{"compound": "amorphous oxide with a metal composition of In:Ga:Zn = 5:1:6", "system": "In atom (with a share of the trapped electrons; neighbours O at 2.12, 2.15, 2.16, 2.22 and 2.52 Å; nearest metal Zn at 2.94 Å; 4.73 Å from the defect) at interstitial H (charge -1; as a hydroxyl; nearest metals In at 2.6 Å, In at 2.6 Å, In at 2.6 Å, Ga at 2.7 Å and Zn at 2.9 Å)", "method": "r²SCAN", "remark": "not checked against measurements; a learned potential made the glass; it may ionize in a larger cell; metals trap two of the electrons, and in HSE06 such forms are almost never as stable as charge +1; includes a lasting rearrangement of the glass; without the cell's charged background, about 0.2 eV higher per unit of positive charge; with the core hole its sign may differ", "initial-state In 1s core-level shift (CLS) from the mean In binding energy in the defect-free film [eV]": 0.00, "In 1s binding energy shift in the initial-state approximation, relative to the same atom without the defect [eV]": 0.00}
{"compound": "amorphous In-Ga-Zn oxide (In:Ga:Zn = 3:2:1)", "system": "In atom (bonded to 6 O; 3.69 Å from the defect) at an O vacancy holding one H (charge +1; as H on metal; the missing O was bonded to 1 In, 2 Ga and 1 Zn; nearest metals Ga at 1.9 Å, In at 2.4 Å, Zn at 2.5 Å, Ga at 2.6 Å and Ga at 3.5 Å)", "method": "r²SCAN", "remark": "not checked against measurements; a learned potential made the glass; without the cell's charged background, about 0.2 eV higher per unit of positive charge; with the core hole its sign may differ", "initial-state In 1s core-level shift (CLS) from the mean In binding energy in the defect-free film [eV]": 0.66, "In 1s binding energy shift in the initial-state approximation, relative to the same atom without the defect [eV]": 0.15}
{"compound": "amorphous oxide with a metal composition of In:Ga:Zn = 1:3:6", "system": "In atom (neighbours O at 2.05, 2.07, 2.13, 2.16 and 2.17 Å; nearest metal Ga at 3.07 Å), defect-free, melt-quenched sample 8", "method": "r²SCAN", "remark": "not checked against measurements; a learned potential made the glass", "initial-state In 1s core-level shift (CLS) from the mean In binding energy in the defect-free film [eV]": -0.31}
{"compound": "amorphous In-Ga mixed oxide with a molar In-to-Ga ratio of 1:2", "system": "In atom (bonded to 5 O; 3.62 Å from the defect) at an O vacancy holding one H (charge +1; as H on metal; the missing O was bonded to 3 In and 1 Ga; nearest metals Ga at 1.9 Å, In at 2.1 Å, In at 2.3 Å, In at 2.7 Å and In at 3.6 Å)", "method": "r²SCAN", "remark": "not checked against measurements; a learned potential made the glass; without the cell's charged background, about 0.2 eV higher per unit of positive charge; with the core hole its sign may differ", "initial-state In 1s core-level shift (CLS) from the mean In binding energy in the defect-free film [eV]": 0.09, "In 1s binding energy shift in the initial-state approximation, relative to the same atom without the defect [eV]": 0.02}
{"compound": "amorphous In-Ga mixed oxide with a molar In-to-Ga ratio of 2:1", "system": "In atom (bonded to 6 O; 2.62 Å from the defect) at interstitial H (charge +1; as a hydroxyl; nearest metals Ga at 2.4 Å, In at 2.6 Å, Ga at 2.8 Å, Ga at 2.9 Å and In at 3.0 Å)", "method": "r²SCAN", "remark": "not checked against measurements; a learned potential made the glass; without the cell's charged background, about 0.2 eV higher per unit of positive charge; with the core hole its sign may differ", "initial-state In 1s core-level shift (CLS) from the mean In binding energy in the defect-free film [eV]": -0.01, "In 1s binding energy shift in the initial-state approximation, relative to the same atom without the defect [eV]": 0.04}
{"compound": "amorphous In2O3", "system": "In atom (bonded to 5 O and 1 H; to 5 O without the defect; 1.98 Å from the defect) at interstitial H (charge -1; as H on metal; nearest metals In at 1.9 Å, In at 2.0 Å, In at 2.8 Å, In at 3.3 Å and In at 3.6 Å)", "method": "r²SCAN", "remark": "not checked against measurements; a learned potential made the glass; usually not the lowest form at this charge; without the cell's charged background, about 0.2 eV higher per unit of positive charge; with the core hole its sign may differ", "initial-state In 1s core-level shift (CLS) from the mean In binding energy in the defect-free film [eV]": -0.36, "In 1s binding energy shift in the initial-state approximation, relative to the same atom without the defect [eV]": -0.24}
{"compound": "amorphous In-Zn oxide (In:Zn = 1:5)", "system": "In atom (bonded to 5 O; to 6 O without the defect; 2.29 Å from the defect) at an O vacancy (charge 0; the missing O was bonded to 2 In and 2 Zn; nearest metals Zn at 1.7 Å, In at 1.9 Å, In at 2.3 Å, Zn at 2.3 Å and Zn at 2.9 Å)", "method": "r²SCAN", "remark": "not checked against measurements; a learned potential made the glass; it may ionize in a larger cell; with the core hole its sign may differ", "initial-state In 1s core-level shift (CLS) from the mean In binding energy in the defect-free film [eV]": -0.04, "In 1s binding energy shift in the initial-state approximation, relative to the same atom without the defect [eV]": 0.38}
{"compound": "amorphous oxide with a metal composition of In:Ga:Zn = 5:1:3", "system": "In atom (bonded to 5 O; 3.00 Å from the defect) at an O vacancy (charge +2; the missing O was bonded to 3 In and 1 Zn; nearest metals Zn at 2.2 Å, In at 2.4 Å, In at 2.5 Å, In at 2.6 Å and In at 3.0 Å)", "method": "r²SCAN", "remark": "not checked against measurements; a learned potential made the glass; without the cell's charged background, about 0.2 eV higher per unit of positive charge; with the core hole its sign may differ", "initial-state In 1s core-level shift (CLS) from the mean In binding energy in the defect-free film [eV]": 0.29, "In 1s binding energy shift in the initial-state approximation, relative to the same atom without the defect [eV]": -0.03}
{"compound": "amorphous In-Ga oxide (In:Ga = 3:1)", "system": "In atom (bonded to 5 O; to 6 O without the defect; 2.77 Å from the defect) at an O vacancy holding one H (charge +1; as H on metal; the missing O was bonded to 4 In; nearest metals In at 1.9 Å, In at 2.3 Å, In at 2.6 Å, In at 2.8 Å and In at 3.3 Å)", "method": "r²SCAN", "remark": "not checked against measurements; a learned potential made the glass; without the cell's charged background, about 0.2 eV higher per unit of positive charge; with the core hole its sign may differ", "initial-state In 1s core-level shift (CLS) from the mean In binding energy in the defect-free film [eV]": 0.47, "In 1s binding energy shift in the initial-state approximation, relative to the same atom without the defect [eV]": 0.07}
{"compound": "amorphous In-Zn oxide (In:Zn = 2:1)", "system": "In atom (bonded to 6 O; 3.00 Å from the defect) at an O vacancy with one H 3.1 Å away (charge -1; as H on metal; the missing O was bonded to 3 In; the metals nearest to the vacant site are In at 1.5 Å, In at 2.1 Å, In at 2.4 Å, Zn at 2.4 Å and In at 3.6 Å)", "method": "r²SCAN", "remark": "not checked against measurements; a learned potential made the glass; it may ionize in a larger cell; metals trap two of the electrons, and in HSE06 such forms are almost never as stable as charge +1; includes a lasting rearrangement of the glass; without the cell's charged background, about 0.2 eV higher per unit of positive charge; with the core hole its sign may differ", "initial-state In 1s core-level shift (CLS) from the mean In binding energy in the defect-free film [eV]": 0.03, "In 1s binding energy shift in the initial-state approximation, relative to the same atom without the defect [eV]": -0.08}
{"compound": "amorphous oxide with a metal composition of In:Ga:Zn = 2:3:1", "system": "In atom (bonded to 4 O; to 5 O without the defect; 2.56 Å from the defect) at interstitial H (charge -1; as H on metal; nearest metals Zn at 1.6 Å, Zn at 1.8 Å, In at 2.6 Å, Ga at 3.1 Å and Ga at 3.4 Å)", "method": "r²SCAN", "remark": "not checked against measurements; a learned potential made the glass; usually not the lowest form at this charge; includes a lasting rearrangement of the glass; without the cell's charged background, about 0.2 eV higher per unit of positive charge; with the core hole its sign may differ", "initial-state In 1s core-level shift (CLS) from the mean In binding energy in the defect-free film [eV]": 0.40, "In 1s binding energy shift in the initial-state approximation, relative to the same atom without the defect [eV]": 0.03}
{"compound": "amorphous oxide with a metal composition of In:Ga:Zn = 10:1:1", "system": "In atom (bonded to 5 O; 3.56 Å from the defect) at an O vacancy (charge +2; the missing O was bonded to 2 In and 2 Zn; nearest metals Zn at 2.2 Å, In at 2.3 Å, In at 2.5 Å, Zn at 2.5 Å and In at 3.4 Å)", "method": "r²SCAN", "remark": "not checked against measurements; a learned potential made the glass; without the cell's charged background, about 0.2 eV higher per unit of positive charge; with the core hole its sign may differ", "initial-state In 1s core-level shift (CLS) from the mean In binding energy in the defect-free film [eV]": 0.20, "In 1s binding energy shift in the initial-state approximation, relative to the same atom without the defect [eV]": 0.10}